{"formula": "NbCoSi", "sg": "P4/nmm", "case": "(001) surface, 6.2 Å film", "xc": "r2SCAN+rVV10", "remark": "doubtful: it includes the strain energy of another functional's geometry", "surface energy per unit area [J/m2]": 2.7}
{"formula": "Sn2SiTe2SeS", "sg": "Cm", "xc": "PBEsol", "remark": "doubtful: the cell and its end members may not have kept one structure", "excess enthalpy over a mechanical mixture of Cm Sn2SiSe3S and Cm Sn2SiTe3S [meV atom⁻¹]": 23.7}